DFT results

[hybrid DFT (HSE06)] α-quartz SiO2 (space group P3221), F on O's site next to interstitial F, charge -1, spin 1/2, about C1 symmetry, nucleus: O with 2 Si at 1.60 to 1.65 Å, 1.65 Å from the atom with the most spin (remark: this charge is never the stable one): site-projected net spin of p character (PAW sphere) = 0.069 electrons
[hybrid DFT (HSE06)] monoclinic hafnium oxide, complex of Al incorporated on the Hf sublattice and N incorporated on the O sublattice, charge -1, spin 1/2, on the O site with 3 Hf at a mean 2.08 Å, about C1 symmetry, nucleus: N with 1 Al at 1.99 Å and 2 Hf at 2.17 to 2.20 Å, part of the defect and with the most spin (remark: this charge is never the stable one): site-projected net spin of p character (PAW sphere) = 0.528 electrons
[hybrid DFT (HSE06)] corundum (alumina), complex of H in an interstitial position and H in an interstitial position, charge +1, spin 1/2, about C1 symmetry, nucleus: O with 1 H at 1.76 Å and 4 Al at 1.87 to 2.01 Å, 1.76 Å from the atom with the most spin (remark: this charge is never the stable one): site-projected net spin of p character (PAW sphere) = 0.075 electrons
[hybrid DFT (HSE06)] beta-silicon nitride, complex of a vacant N site and a vacant Si site, charge +1, spin 1, on the N site with 3 Si at a mean 1.73 Å, about C1 symmetry, nucleus: N with 3 Si at 1.70 to 1.74 Å, 4.83 Å from the atom with the most spin, mean of 2 alike: site-projected net spin of p character (PAW sphere) = 0.033 electrons
[hybrid DFT (HSE06)] InGaZnO4 (space group P2/m), N on O's site next to a vacancy of Zn, Ga and Zn ordered in rows, charge -2, spin 1/2, on the O site with 2 Ga and 2 Zn at a mean 2.03 Å, about Cs symmetry, nucleus: O with 1 Ga at 2.06 Å and 3 In at 2.18 to 2.20 Å, 2.79 Å from the atom with the most spin, mean of 2 alike: site-projected net spin of p character (PAW sphere) = 0.018 electrons
[hybrid DFT (HSE06)] bixbyite indium oxide (space group Ia-3, cubic), complex of an O self-interstitial and an O self-interstitial, charge +1, spin 1/2, about C1 symmetry, nucleus: O with 1 O at 1.33 Å and 2 In at 2.23 to 2.28 Å, 1.33 Å from the atom with the most spin: site-projected net spin of p character (PAW sphere) = 0.290 electrons
[hybrid DFT (HSE06)] ordered Hf0.5Zr0.5O2 (space group Pc, monoclinic), complex of N incorporated on the O sublattice and a vacant O site, polar orthorhombic phase, Hf and Zr in alternate (001) planes, charge 0, spin 1/2, on the O site with 1 Hf and 2 Zr at a mean 2.11 Å and the O site with 2 Hf and 2 Zr at a mean 2.19 Å, about C1 symmetry, nucleus: O with 2 Hf at 2.04 to 2.13 Å and 1 Zr at 2.16 Å, 3.19 Å from the atom with the most spin: site-projected net spin of p character (PAW sphere) = 0.017 electrons
[hybrid DFT (HSE06)] hexagonal gallium nitride, Li incorporated on the Ga sublattice, charge -1, spin 1/2, about C3v symmetry, nucleus: N with 3 Ga at 1.94 Å, with the most spin: site-projected net spin of p character (PAW sphere) = 0.518 electrons
[hybrid DFT (HSE06)] zincite (zinc oxide), complex of N incorporated on the O sublattice and a vacant Zn site, charge +1, spin 1, about C1 symmetry, nucleus: O with 4 Zn at 1.93 to 2.00 Å, 3.18 Å from the atom with the most spin: site-projected net spin of p character (PAW sphere) = 0.012 electrons